Calculated properties

Q: What does LDA give for an isolated sheet of GeSSe (in the TiSSe lattice)?
A: The mean nearest-neighbour (NN) spacing is 2.423 Å, the thickness between the outermost atoms is 2.949 Å and the avg. NN distance at the Ge site (6 neighbors) is 2.443 Å.

Q: What does PBEsol give for monoclinic Hf5SnN6 (space group C2/m) (+2.4% equibiaxial strain in (010), other strain components zero)?
A: The mean nearest-neighbour (NN) spacing is 2.246 Å, the shortest Hf nearest-neighbour distance is 2.203 Å and the distance from Hf to its farthest first-shell neighbor is 2.366 Å.

Task: estimate the PBE result for orthorhombic NbTi3O8 (space group C222) (+1% equibiaxial strain in (001), other strain components zero).
Answer: mean nearest-neighbour (NN) spacing 1.982 Å, shortest O nearest-neighbour distance 1.960 Å and distance from O to its farthest first-shell neighbor 2.027 Å

Task: estimate the PBE result for GeZr3O8 (space group P-4m2) (on the lattice of HfZr3O8).
Answer: mean nearest-neighbour (NN) spacing 2.041 Å and avg. NN distance at the Ge site (4 neighbors) 2.010 Å

Q: What does PBE give for rhombohedral Mg2SnGeO6 (space group R3) (+1% equibiaxial strain in (0001), other strain components zero)?
A: The mean nearest-neighbour (NN) spacing is 1.990 Å, the shortest Mg nearest-neighbour distance is 2.051 Å and the distance from Mg to its farthest first-shell neighbor is 2.268 Å.

Q: What does PBE give for a sheet of NbMoTe4?
A: The mean nearest-neighbour (NN) spacing is 2.757 Å, the thickness between the outermost atoms is 3.824 Å, the cell parameter a is 3.600 Å, the unit cell dimension b is 6.220 Å and the avg. NN distance at the Nb site (6 neighbors) is 2.805 Å.

Task: estimate the PBEsol result for cubic MnPtNi6 (space group Fm-3m) (+2.4% equibiaxial strain in (111), other strain components zero).
Answer: mean nearest-neighbour (NN) spacing 2.540 Å, shortest Pt nearest-neighbour distance 2.540 Å and distance from Pt to its farthest first-shell neighbor 2.580 Å

Q: What does PBEsol give for an isolated sheet of Ge5SiP6 (+2.4% in-plane biaxial strain)?
A: The mean nearest-neighbour (NN) spacing is 2.346 Å, the thickness between the outermost atoms is 4.776 Å, the shortest P nearest-neighbour distance is 2.265 Å and the distance from P to its farthest first-shell neighbor is 2.397 Å.